{"compound": "CsCuCoS2", "space_group": "No. 119", "system": "+3% [001] uniaxial strain", "method": "PBEsol", "density of states within about 0.2 eV of the Fermi energy [states/eV per atom]": 0.832, "near-EF spin polarization [%]": -53.88, "highest spin moment of any atom [μB]": 1.853, "total energy per atom referenced to zero strain [meV atom⁻¹]": 2.676, "σ (uniaxial, tension positive) [GPa]": 1.564}